Calculated properties

When ErIrGe<sub>2</sub> (space group Immm) is calculated with r2SCAN, the mean Bader basin volume (Er) is 15.6 Å³, the mean Bader basin volume (Ir) is 22.7 Å³ and the mean Bader basin volume (Ge) is 18.1 Å³.

When Dy<sub>2</sub>NiSn<sub>6</sub> (space group Cmmm) is calculated with r2SCAN, the nearest neighbours (Ni–Sn) is 2.67 Å, the nearest neighbours (Sn–Sn) is 2.93 Å and the nearest neighbours (Dy–Sn) is 3.16 Å.

When Bi<sub>3</sub>As (space group Pmm2) is calculated with r²SCAN+rVV10, the mean Bader basin volume (Bi) is 32.7 Å³ and the mean Bader basin volume (As) is 30.8 Å³.

When La<sub>2</sub>Pt<sub>4</sub>AgZn<sub>3</sub> (space group P-4m2) is calculated with r2SCAN, the nearest neighbours (Pt–Zn) is 2.49 Å, the nearest neighbours (Pt–Ag) is 2.71 Å and the nearest neighbours (La–Pt) is 3.15 Å.

When La3Au2Zn (space group P4/mmm) is calculated with r2SCAN, the states at Fermi level with spin-orbit coupling is 0.75 per eV per atom.

We ran r2SCAN on PdPt5P (space group P4/mmm) and found that its resistivity times mean free path along worst axis is 13.1 ×10⁻¹⁶ Ω m².

When SrLa2P2N6 (space group P-1) is calculated with r2SCAN, the mean Bader charge (Sr) is 1.57 e, the mean Bader charge (La) is 2.04 e, the mean Bader charge (P) is 3.19 e and the mean Bader charge (N) is -2.00 e.

When MgRhAl<sub>5</sub> (space group P4/mmm) is calculated with r2SCAN, the reflectance (450 nm) is 66 %, the reflectance (550 nm) is 72 %, the reflectance (633 nm) is 70 % and the reflectance (650 nm) is 70 %.

We ran r2SCAN on ScTi<sub>2</sub>Pd<sub>2</sub>In<sub>3</sub> (space group Amm2) and found that its field gradient Vzz (Sc) is 2.76 ×10²¹ V/m², its field gradient's asymmetry (Sc) is 0.54, its quadrupole coupling size (Sc) is 14.7 MHz, its highest NQR line (Sc) is 3.05 MHz, its field gradient Vzz (Ti) is 3.30 ×10²¹ V/m² and its field gradient's asymmetry (Ti) is 0.54.

We ran r²SCAN shifted to the HSE06 gap + spin-orbit coupling on tungsten diselenide (space group P6<sub>3</sub>mc) and found that its calculated onset above band gap is 0.22 eV, its onset of direct absorption at 10 per μm is 2.22 eV, its direct absorption at 589 nm is 6.8 per μm and its efficiency of an ideal solar cell 0.5 μm thick by direct absorption is 24.2 %.

We ran r²SCAN+rVV10 on Ca4PtBiO (space group I4mm) and found that its quadrupole coupling size (O) is 1.20 MHz and its highest NQR line (O) is 0.359 MHz.

When LiSc2SnO (space group P4/mmm) is calculated with r2SCAN, the nearest neighbours (Li–O) is 2.11 Å, the nearest neighbours (Sc–O) is 2.19 Å and the nearest neighbours (Sc–Sn) is 3.04 Å.

We ran HSE06 on C<sub>8</sub>H<sub>5</sub>F<sub>2</sub>N<sub>3</sub>S (space group P2<sub>1</sub>/c) and found that its calculated least direct gap is 3.59 eV and its calculated band gap with spin-orbit coupling is 3.59 eV.

When Mg<sub>5</sub>Ga (space group Cmmm) is calculated with r2SCAN, the colour CIELAB (L*) is 94, the colour CIELAB (a*) is 1, the colour CIELAB (b*) is 0.00 and the colour CIELAB (C*) is 1.

When anti-Ruddlesden–Popper Ca<sub>4</sub>As<sub>2</sub>O is calculated with r2SCAN, the electron effective mass is 0.32 m_e.

When La<sub>2</sub>Ni<sub>4</sub>IrGe<sub>3</sub> (space group P-4m2) is calculated with r2SCAN, the mean Bader charge (La) is 1.56 e, the mean Bader charge (Ni) is -0.31 e, the mean Bader charge (Ir) is -0.89 e and the mean Bader charge (Ge) is -0.34 e.

We ran r2SCAN on SrY<sub>2</sub>PtO<sub>6</sub> (space group P2<sub>1</sub>/c) and found that its electron mass (along b) is 1.5 m_e, its electron mass (at 11° from the normal to the bc plane) is 2.4 m_e and its electron mass (at 11° from c) is 4.0 m_e.

When LiFeInF<sub>6</sub> (space group P4<sub>2</sub>nm) is calculated with r²SCAN+U, the volume is 12.2 Å³/atom.

When Ca<sub>7</sub>Ge<sub>3</sub>N<sub>2</sub> (space group Cmmm) is calculated with r2SCAN, the interband ε2 (3 eV) is 9.7 and the interband ε2 (5 eV) is 5.7.

When YbYV<sub>2</sub>O<sub>8</sub> (space group I-4m2) is calculated with r²SCAN shifted to the HSE06 gap, the onset of direct absorption at 1 per μm is 4.51 eV, the calculated onset above band gap is 0.02 eV, the onset of direct absorption at 10 per μm is 7.36 eV, the direct absorption at 589 nm is 0.00 per μm and the efficiency of an ideal solar cell 0.5 μm thick by direct absorption is 0.0 %.

When YPd<sub>4</sub>CuAl<sub>2</sub> (space group R-3m) is calculated with r2SCAN, the plasma frequency is 5.43 eV, the rms Fermi velocity is 6.06 ×10⁵ m/s, the resistivity times mean free path is 10.9 ×10⁻¹⁶ Ω m², the lowest plasma frequency is 4.38 eV, the highest plasma frequency is 5.89 eV and the resistivity times mean free path along best axis is 9.77 ×10⁻¹⁶ Ω m².

When Sr<sub>2</sub>InGa<sub>2</sub> (space group C2/m) is calculated with r2SCAN, the reflectance (450 nm) is 57 %, the reflectance (550 nm) is 55 %, the reflectance (633 nm) is 54 % and the reflectance (650 nm) is 54 %.

When CsCaCo<sub>2</sub>Cl<sub>8</sub> (space group P-1) is calculated with r²SCAN+U+rVV10, the distance to the next valence band of its spin is 0.18 eV.

When CaAg2Sn2 (space group I4/mmm) is calculated with r2SCAN, the formation energy is -0.30 eV/atom.

We ran r2SCAN on Pd6Ge2Si (space group P-62m) and found that its formation energy is -0.60 eV/atom.

We ran r2SCAN on MgRuGe (space group P4/nmm) and found that its resistivity times mean free path along worst axis is 134 ×10⁻¹⁶ Ω m².

We ran r²SCAN+U on Dy<sub>2</sub>Mo<sub>2</sub>O<sub>7</sub> (space group I4<sub>1</sub>/a) and found that its other spins edge below the valence band top is 1.97 eV and its other spins edge above the conduction band bottom is 1.26 eV.

When Sr<sub>5</sub>Ga (space group P4/mmm) is calculated with r2SCAN, the plasma frequency is 1.96 eV, the rms Fermi velocity is 4.92 ×10⁵ m/s, the resistivity times mean free path is 73.1 ×10⁻¹⁶ Ω m², the lowest plasma frequency is 0.08 eV, the highest plasma frequency is 2.40 eV and the resistivity times mean free path along best axis is 48.8 ×10⁻¹⁶ Ω m².

We ran r²SCAN+rVV10 on La<sub>4</sub>CBi<sub>2</sub> (space group I4/mmm) and found that its mean Bader basin volume (La) is 25.6 Å³, its mean Bader basin volume (C) is 17.0 Å³ and its mean Bader basin volume (Bi) is 50.8 Å³.

When Th<sub>2</sub>Ag (space group I4/mcm) is calculated with r2SCAN, the mean Bader basin volume (Th) is 30.1 Å³ and the mean Bader basin volume (Ag) is 23.8 Å³.

When CsLiUI6 (space group P-31c) is calculated with r²SCAN+U, the sizes of spin moments (with spin-orbit coupling, U) is 1.98 μB.

When C<sub>6</sub>H<sub>6</sub>N<sub>2</sub>O<sub>4</sub>S (space group P2<sub>1</sub>) is calculated with r²SCAN+rVV10, the elastic constant (C11) is 17.0 GPa, the elastic constant (C12) is 8.2 GPa, the elastic constant (C13) is 14.6 GPa, the elastic constant (C22) is 47.9 GPa, the elastic constant (C23) is 7.2 GPa and the elastic constant (C33) is 25.0 GPa.